Task: estimate the PBEsol result for NaAgF6 (space group R-3) (+1% uniaxial strain along [1-100]).
Answer: lowest optical phonon at the zone centre (negative if imaginary) 74.74 cm⁻¹, mean electronic relative permittivity 2.736 and long-wavelength refractive index (mean over directions) 1.654

Q: What does optPBE-vdW give for MgTiCu4 (space group F-43m) (on the lattice of MgHfCu4)?
A: The lowest optical phonon at the zone centre (negative if imaginary) is 74.02 cm⁻¹.

Q: What does HSE06 give for epsilon-TaN (space group P-62m) (at 4 GPa)?
A: The lowest optical phonon at the zone centre (negative if imaginary) is 155.7 cm⁻¹.

Task: estimate the r²SCAN+rVV10 result for Pb3CdSSe3 (space group Imm2) (+1% biaxial strain in the (001) plane, other dimensions held).
Answer: lowest optical phonon at the zone centre (negative if imaginary) 17.75 cm⁻¹

Q: What does PBEsol give for Ta2NiAl3 (space group R-3m)?
A: The lowest optical phonon at the zone centre (negative if imaginary) is 123.5 cm⁻¹.

Task: estimate the HSE12 result for TiO (space group P-62m) (+4.5% biaxial strain in the (0001) plane).
Answer: lowest optical phonon at the zone centre (negative if imaginary) 255.2 cm⁻¹

Task: estimate the r²SCAN result for Mg3Zn2Se5 (space group I-4m2) (+3% uniaxial strain along [110]).
Answer: lowest optical phonon at the zone centre (negative if imaginary) 50.71 cm⁻¹, mean electronic relative permittivity 5.010 and long-wavelength refractive index (mean over directions) 2.238

Task: estimate the PBEsol result for KNaMg2Si4O10F2 (space group C2/m) (-3% uniaxial strain along [100]).
Answer: lowest optical phonon at the zone centre (negative if imaginary) 68.48 cm⁻¹, mean electronic relative permittivity 2.494 and long-wavelength refractive index (mean over directions) 1.579